Crystal, Case, Method, Remark, Calculated Δ(E_C − E_V) on doping for the host-like band edges [eV]
Ge (Fd-3m) with Sb on 3.12% of the Ge sites (1.4×10²¹ cm⁻³), "periodic array of neutral dopants, at the undoped r2SCAN lattice, no spin-orbit coupling, conduction band edge taken at L", TASK on r²SCAN geometries, the same calculation in HSE06 missed its lab check; the band edge that is followed isn't the host's outermost in this method, -0.007
heavily yttrium-doped β-Ga₂O₃ (C2/m) with dopants occupying 4.17% of the gallium sites (1.6×10²¹ atoms/cm³), "neutral impurity under periodic boundary conditions, site surrounded by 6 O, site-symmetry group m (C_s), cell held at the undoped r2SCAN lattice, without spin-orbit coupling", HSE06 on r²SCAN geometries, this method missed its lab check, 0.161
F-43m phase of GaAs with Ge-for-Ga substitution at 6.25% of the Ga positions (doping level 1.4×10²¹ cm⁻³), "non-SOC calculation, ordered array of neutral impurities, host at its undoped r2SCAN lattice constants", HSE06 on r²SCAN geometries, this method missed its lab check, -0.237
"B-doped 3C-SiC (F-43m, 4.5×10²⁰ cm⁻³, 0.926% of Si sites substituted)", "non-SOC calculation, ordered array of neutral impurities, host at its undoped r2SCAN lattice constants", TASK on r²SCAN geometries, the same calculation in HSE06 missed its lab check, -0.035
"Bi-doped Si₃Ge (P-4m2, 2.08% of Si sites substituted, 7.5×10²⁰ cm⁻³)", "ordered alloy, periodic array of neutral dopants, site beside 2 Si and 2 Ge, at the undoped r2SCAN lattice, site symmetry mm2, no spin-orbit coupling", LAK on r²SCAN geometries, "the same calculation in HSE06 missed its lab check; another form is close in energy, and other methods may prefer it", -0.013
"B-doped Si₃Ge (P-4m2, 1.56% of Ge sites substituted, 1.9×10²⁰ cm⁻³)", "ordered alloy, periodically repeated neutral dopants, lattice constants fixed at the undoped r2SCAN values, no SOC", TASK on r²SCAN geometries, the same calculation in HSE06 missed its lab check, -0.001
2H-MoS₂ (P63/mmc) doped on the Mo site to Nb/(Nb + Mo) = 12.5% (2.3×10²¹ cm⁻³), "neutral dopants periodically arranged in the layered bulk, cell fixed to the undoped r2SCAN+rVV10 one, spin-orbit interaction omitted", HSE06 on r²SCAN+rVV10 geometries, this method missed its lab check, -0.215
InGaZnO4 (R3m) with Ti on 6.25% of the Ga sites (7.7×10²⁰ cm⁻³), "crystal with Ga and Zn in separate layers, periodic array of neutral dopants, at the undoped r2SCAN lattice, no spin-orbit coupling", LAK on r²SCAN geometries, the same calculation in HSE06 missed its lab check, 0.078
F-43m phase of SiGe with Bi-for-Si substitution at 6.25% of the Si positions (doping level 1.5×10²¹ cm⁻³), "ordered alloy, periodically repeated neutral dopants, lattice constants fixed at the undoped r2SCAN values, no SOC", r2SCAN meta-GGA, the same calculation in HSE06 missed its lab check, -0.089
"3C-SiC:Ga (F-43m, [Ga] = 1.8×10²¹ cm⁻³, 3.7% of Si sites)", "non-SOC calculation, ordered array of neutral impurities, host at its undoped r2SCAN lattice constants", TASK on r²SCAN geometries, the same calculation in HSE06 missed its lab check, -0.081
3C-SiC (F-43m) with B on 3.7% of the Si sites (1.8×10²¹ cm⁻³), "periodic array of neutral dopants, at the undoped r2SCAN lattice, no spin-orbit coupling", LAK on r²SCAN geometries, the same calculation in HSE06 missed its lab check, -0.034
"Si-site P-doped Si₃Ge (P-4m2, P/(P+Si) = 2.08%, N_P = 7.5×10²⁰ cm⁻³)", "ordered alloy, periodic array of neutral dopants, site beside 4 Si, at the undoped r2SCAN lattice, site symmetry -42m, no spin-orbit coupling", LAK on r²SCAN geometries, "the same calculation in HSE06 missed its lab check; another form is close in energy, and other methods may prefer it", 0.030
R3m InGaZnO₄ with Si substituted for 6.25% of the Ga atoms (7.7×10²⁰ cm⁻³), "Ga/Zn layer-ordered crystal, periodic neutral dopants, pristine r2SCAN cell, no SOC", LAK on r²SCAN geometries, the same calculation in HSE06 missed its lab check, 0.003
2H-stacked MoSe₂ (P63/mmc) in which vanadium substitutes for 2% of the molybdenum atoms (impurity density 3.2×10²⁰ cm⁻³), "neutral dopants periodically arranged in the layered bulk, cell fixed to the undoped r2SCAN+rVV10 one, spin-orbit interaction omitted", LAK on r²SCAN+rVV10 geometries, the same calculation in HSE06 missed its lab check, -0.030
"Sn-doped Si₃Ge (P-4m2, 0.694% of Si sites substituted, 2.5×10²⁰ cm⁻³)", "ordered alloy, periodic array of neutral dopants, site beside 2 Si and 2 Ge, at the undoped r2SCAN lattice, site symmetry mm2, no spin-orbit coupling", LAK on r²SCAN geometries, "the same calculation in HSE06 missed its lab check; another form is close in energy, and other methods may prefer it", -0.015
bulk SiGe (F-43m) in which 3.12% of the germanium sites are occupied by tin (impurity density 7.3×10²⁰ cm⁻³), "ordered alloy, periodically repeated neutral dopants, lattice constants fixed at the undoped r2SCAN values, no SOC", LAK on r²SCAN geometries, the same calculation in HSE06 missed its lab check, -0.025